Calculated properties

Si–Si bond scission by OH⁻ in water for the silicon model cluster Si(OH)3–Si(SiH3)3, 3 additional explicit H₂O, etchant at 1 mol L⁻¹, associative reaction path
functional: B3LYP-D4/C-PCM
remark: this method missed its lab check
Gibbs energy rise at 25 °C (between the two points that set ωB97M-V's barrier): 66.8 kJ/mol

gaseous 1,4-C6H4F2, name: 1,4-difluorobenzene
functional: G0W0@ωB97X-D3(BJ)//ωB97X-D3(BJ)
remark: not checked against measurements
binding energy of occupied level 14 (counted from the highest, with levels of like energy grouped): 20.6 eV
binding energy of occupied level 15 (counted from the highest, with levels of like energy grouped): 21.1 eV
binding energy of occupied level 16 (counted from the highest, with levels of like energy grouped): 24.1 eV
binding energy of occupied level 17 (counted from the highest, with levels of like energy grouped): 24.5 eV
binding energy of occupied level 18 (counted from the highest, with levels of like energy grouped): 27.3 eV
binding energy of occupied level 19 (counted from the highest, with levels of like energy grouped): 38.1 eV

CN adsorbed on Al/Cu-terminated η2-CuAl(001) (axes b < c < a)
functional: RPBE//rev-vdW-DF2
remark: the same calculation in rev-vdW-DF2 missed its lab check
formation energy (against CH4(g), NH3(g) and H2(g)): 2.33 eV

amorphous GaZnO_x (Ga/Zn = 1/1), H atom (neighbours Ga at 1.62 Å (which has 3 O), Zn at 1.94 Å (3 O); nearest O at 2.85 and 2.87 Å) at an O vacancy holding one H (charge +1; as H on metal; the missing O was bonded to 2 Ga and 1 Zn; nearest metals Ga at 1.8 Å, Zn at 2.1 Å, Ga at 2.8 Å, Zn at 2.9 Å and Ga at 3.2 Å)
functional: r²SCAN
remark: such values missed their lab check, which had only other elements; a learned potential made the glass
quadrupole coupling C_Q of ²H: 0.075 MHz
field-gradient asymmetry η: 0.12

clean Mo(110), band of the skeletal bend at CH bonded to two C and two Mo (the lower in wavenumber of 2 such; 2 modes per cell) at the reacting site before the step C5H5* + H* → CpH (earlier: CpH dissociates at a bond to H), slab model with a cell area of 1.1 nm²
functional: rev-vdW-DF2
remark: not checked against measurements
infrared intensity (per cell, field normal to the surface): 0.0 km/mol

amorphous InZnO_x (In/Zn = 1/3), O atom (bonded to 1 In and 3 Zn at 1.98 to 2.06 Å), undefected host, quenched structure no. 7
functional: LAK on r2SCAN geometries
remark: such values missed their lab check; a learned potential made the glass; the sign means little, as η is near 1
quadrupole coupling C_Q of ¹⁷O: 1.21 MHz

alpha-AlF3, carbon at the aluminum position (CAl)
functional: r²SCAN
distance from the C atom to its nearest neighbour, F (charge -4): 1.58 Å
displacement of the C atom from the lattice site (charge -4): 1.85 Å

the reaction Sc(CH3)Cp2* + H* → ScCp2* + CH4* on Al/Sc-terminated Al3Sc(111)
functional: harmonic transition-state theory on RPBE//rev-vdW-DF2
remark: an adsorbate's ring lies on the surface, and has nearly left its metal; the barrier may be far too high, as the path may not begin at the reactant's lowest pose
log10 of the forward rate constant in s⁻¹ (200 °C, per site at unit coverages): 4.8
log10 of the forward rate constant in s⁻¹ (300 °C, per site at unit coverages): 6.5
log10 of the forward rate constant in s⁻¹ (400 °C, per site at unit coverages): 7.6

monoclinic ZrO2(-111) hydroxylated to 4.5 bridged OH groups/nm², N atom (in C11H24HfN3; bonded to 2 C and Hf; N-C 1.44 to 1.45 Å, N-Hf 2.04 Å) of reacted HfCp(NMe2)3 (turned into C11H24HfN3 (with H from the slab, on O)), areal coverage of 0.75 per square nanometer
functional: HSE06 ΔSCF on r2SCAN+rVV10 geometries
remark: not checked against measurements; other products may be lower
core-level N 1s binding-energy shift (relative to N bonded to 2 C and Hf in gaseous HfCp(NMe2)3, a mean over 3 such atoms): -0.41 eV

4-atom Pd nucleus on an Al(111) substrate, lowest-energy geometry found, no chemical reaction with the support
functional: r2SCAN+rVV10
remark: this method missed its lab check; a larger cell may hold a lower, longer shape; rests on an intact structure that is metastable against reacting with the surface; this method wrongly makes the bulk metal magnetic
energy per atom relative to the bulk metal: -0.34 eV

InAlP2 (P-4m2) with Si on 6.25% of the In sites (6.8×10²⁰ cm⁻³), ordered alloy, periodic array of neutral dopants, at the undoped r2SCAN lattice, no spin-orbit coupling
functional: TASK on r2SCAN geometries
remark: not checked against measurements; the band is ill-defined at some k-points; the sampled k-points may miss some valleys
Fermi level above the conduction band edge: 0.141 eV

monoclinic HfO2, titanium at the hafnium position complexed with nitrogen at the oxygen position (TiHf–NO), defect charge +3, O site with CN = 3, host d(O–Hf) = 2.04–2.14 Å
functional: r²SCAN
remark: such values missed their lab check
initial-state O 1s binding-energy shift from the perfect crystal (one atom 1.5 Å from the defect's centre): 3.13 eV
initial-state O 1s binding-energy shift from the perfect crystal (one atom 1.9 Å from the defect's centre): 2.79 eV
initial-state O 1s binding-energy shift from the perfect crystal (one atom 2.2 Å from the defect's centre): 1.07 eV
initial-state O 1s binding-energy shift from the perfect crystal (one atom 2.5 Å from the defect's centre): 0.91 eV
initial-state O 1s binding-energy shift from the perfect crystal (one atom 2.9 Å from the defect's centre): 0.94 eV
initial-state O 1s binding-energy shift from the perfect crystal (mean over 2 atoms 3.2 Å from the defect's centre, the lower in value of 2 sorts there): 0.55 eV

a (001) superlattice of perovskite SrTiO3 and SrZrO3, 3 and 1 cation planes in turn, stress-free, space group Pc, pseudocubic axes a ≤ b
functional: GGA-PBEsol
remark: not checked against measurements; the cell is polar, so this may be a frozen ferroelectric's response; omits the quantum motion that keeps real SrTiO3 non-polar
ionic polarization from formal charges: 16.4 μC/cm²

InGaZnO4 in a low-density amorphous state at 4.75 g/cm³, In atom (bonded to 5 O and 1 H; to 6 O without the defect; 1.93 Å from the defect) at an O vacancy holding two H (charge 0; as two H on metals; the missing O was bonded to 1 In and 3 Zn; nearest metals Zn at 1.8 Å, In at 1.9 Å, Zn at 2.0 Å, Zn at 3.2 Å and Zn at 3.2 Å)
functional: r²SCAN
remark: such values missed their lab check, which had only other elements; a learned potential made the glass; includes a lasting rearrangement of the glass
quadrupole coupling C_Q of ¹¹⁵In: -115 MHz
field-gradient asymmetry η: 0.41

hexagonal GaN, fluorine at the nitrogen position complexed with calcium at the gallium position (FN–CaGa), charge 0, spin 1/2, about C1 symmetry, nucleus: N with 4 Ga at 1.93 to 1.96 Å, 1.96 Å from the atom with the most spin, the higher in isotropic coupling's size of 2 such
functional: HSE
remark: this charge is never the stable one
isotropic ¹⁴N hyperfine coupling a: 40.2 MHz
axial ¹⁴N hyperfine coupling b (A∥ = a + 2b): 4.24 MHz
quadrupole coupling eQVzz/h of ¹⁴N: 0.16 MHz
field-gradient asymmetry η: 0.32
net spin on the atom (in its Voronoi cell): 0.094 electrons
net s spin on the atom (in its PAW sphere): 0.014 electrons

the aqueous cleavage of the Y-O bond of Y(OH)2(H2O)-OY(OH)2(H2O) (a cluster model of Y2O3) by H2O2 (keeping its O-O bond), 3 further explicit waters, etchant at 1 mol/L, a path on which the metal first binds the new group
functional: PBE0-D3(BJ)/SMD//B3LYP-D4
remark: this method missed its lab check; the change with temperature is unreliable; the metal has fewer neighbors than in many solids, so may react far more easily than its film; the metal may hold too few waters; ωB97M-V's barriers on metals are below measured ones; forms with a further bridge, which can be much lower, were left out
log10 of the Eyring rate per bond in s⁻¹ (80 °C, 1 mol/L of etchant): 6.6

conversion of adsorbed CHCCH(O)CHCCH and adsorbed oxygen into adsorbed CHCCHCH(O)CC and adsorbed OH on Rh(100)
functional: harmonic transition-state theory on rev-vdW-DF2
remark: this method missed its lab check on barriers
log10 of the forward rate constant in s⁻¹ (200 °C, per site at unit coverages): -2.2
log10 of the forward rate constant in s⁻¹ (300 °C, per site at unit coverages): 0.4
log10 of the forward rate constant in s⁻¹ (400 °C, per site at unit coverages): 2.2
log10 of the backward rate constant in s⁻¹ (300 °C, per site at unit coverages): 2.2

MgAl2O4 glass, reaction Mg-O + HF → Mg-F + H-O of one molecule with one Mg-O bond, one 2.32-Å bond chosen as typical, the Mg under attack bonded to 6 O, the departing O to 2 Al and 2 Mg at 84°, 91° and 134° to that bond, in the reacted structure
functional: r2SCAN+rVV10
remark: a learned potential made the glass; other bonds change too; the molecule falls apart with no barrier
Bader charge of the attacked Mg: 1.70 e
Bader charge of the leaving O: -1.54 e
Bader charge of the molecule's F: -0.91 e
Bader charge of the transferred H: 0.65 e

gas-phase dissociative electron attachment e⁻ + YCl3(OMe2) → YCl2(OMe2) + Cl⁻
functional: CCSD(T)//ωB97X-D3(BJ)
remark: not checked against measurements
thermochemical threshold energy at 0 K: 2.13 eV

transition state for the gas-phase protolysis reaction Si(CH3)3(NH2) + NH3 → Si(CH3)2(NH2)2 + CH4, on the singlet potential energy surface
functional: ωB97X-D3(BJ)
magnitude of the imaginary frequency: 960 cm-1
Si-H distance (additional bond between the two reactants): 2.01 Å
Si-H Mayer bond order (additional bond between the two reactants): 0.13
total Hirshfeld charge on the first reactant's atoms: -0.22 e

BiSbTe3 [P2/m], Nb on Sb's site, an ordered alloy
functional: HSE
distance from the Nb atom to its nearest neighbour, Te (charge +2): 2.74 Å
displacement of the Nb atom from the lattice site (charge +2): 0.11 Å
distance from the Nb atom to its nearest neighbour, Te (charge +1): 2.82 Å
displacement of the Nb atom from the lattice site (charge +1): 0.15 Å
distance from the Nb atom to its nearest neighbour, Te (charge 0): 2.85 Å
displacement of the Nb atom from the lattice site (charge 0): 0.14 Å

adsorbed N2 on Si(111):CH3 with every surface Si site bearing one CH3, intact molecule, surface coverage 0.87 nm^-2
functional: r2SCAN+rVV10
deformation energy of the surface: 0.00 eV
deformation energy of the adsorbate: 0.00 eV
interaction energy of the deformed adsorbate and surface: -0.08 eV
nonlocal dispersion term of the adsorption energy: -0.06 eV
zero-point energy change on adsorption: 0.01 eV
highest harmonic wavenumber of the adsorbate: 2424 cm-1

TaAl3 [No. 139], D0₂₂, (110)[1-10] shear, other stress components relaxed
functional: r²SCAN
true shear stress (at 1.4% shear strain): 1.17 GPa
true shear stress (at 3.5% shear strain): 2.93 GPa
true shear stress (at 7% shear strain): 5.80 GPa
true shear stress (at 10.5% shear strain): 8.36 GPa
true shear stress (at 14% shear strain): 10.3 GPa

amorphous phase of In-Ga-Zn-O with 1:2:1 cation stoichiometry, O atom (bonded to 1 In, 1 Ga and 1 Zn; 3.86 Å from the defect) at interstitial H (charge -1; as H on metal; nearest metals Ga at 1.6 Å, Ga at 2.7 Å, Zn at 2.7 Å, Zn at 3.0 Å and Zn at 3.3 Å)
functional: r²SCAN
remark: such values missed their lab check; a learned potential made the glass; usually not the lowest form at this charge
quadrupole coupling C_Q of ¹⁷O: 4.99 MHz
field-gradient asymmetry η: 0.47